DFT results

RPA+ on r2SCAN's orbitals run on LAO (LaAlO3), H_i migration, rhombohedral, q = -1 (remark: this method missed its lab check) finished: migration energy barrier Em within the (0 0 1) plane = 1.23 eV
r²SCAN run on HfO2, K migration by the interstitial mechanism, monoclinic, charge +1 (remark: this method missed its lab check) finished: E_mig for diffusion along [0 1 0] = 2.23 eV